compound; symmetry; case; method; result
CaSiAs₂; I4̄2d; -; DFT-PBEsol; softest optical mode frequency at q = 0 (negative if unstable) 56.89 cm⁻¹
LiSrSb; P4/nmm; -; PET-MAD-S 1.6 (machine-learned potential); softest optical mode frequency at q = 0 (negative if unstable) 81.49 cm⁻¹
MgCdHgSe₃; Cm; -; PET-MAD-S 1.6+D3(BJ) (machine-learned potential); "softest optical mode frequency at q = 0 (negative if unstable) 29.76 cm⁻¹; orientation-averaged phonon thermal conductivity at 300 K 1.181 W/mK; directionally averaged lattice thermal conductivity at 300 K without isotope scattering 1.194 W/mK"
HfSn₂Te₆; P3̄m1; -; rVV10; softest optical mode frequency at q = 0 (negative if unstable) 13.24 cm⁻¹
FeB-type HfSi; -; +1.12% shear strain between [010] and [100]; DFT-PBEsol; softest optical mode frequency at q = 0 (negative if unstable) 110.4 cm⁻¹
Cu5SbTe2; I4/mmm; -; rVV10; softest optical mode frequency at q = 0 (negative if unstable) 42.79 cm⁻¹
ZrGe; Cmcm; on the lattice of ZrSi; DFT (LDA); softest optical mode frequency at q = 0 (negative if unstable) 112.3 cm⁻¹
Hf₂PdAg; P4/mmm; on the lattice of Lu2PdAg; DFT-PBEsol; softest optical mode frequency at q = 0 (negative if unstable) 39.07 cm⁻¹